When AgAlMg2Se4 (Pmn2_1) is calculated with DFT (r2SCAN), the r2SCAN-calculated ε_inf is 4.99. We ran DFT (r2SCAN) on half-Heusler MgPtSb and found that its calculated band-gap energy is 0.00 eV. When GeHgK2Te4 (I-42m) is calculated with r²SCAN+rVV10, the ρ_calc is 5.47 g/cc, the E_hull (compound itself excluded from the hull) is -25 meV atom⁻¹ and the E_coh is 2.72 eV atom⁻¹. When BeCdO2 (I-42d) is calculated with DFT (r2SCAN), the ΔE_f is -2.01 eV atom⁻¹.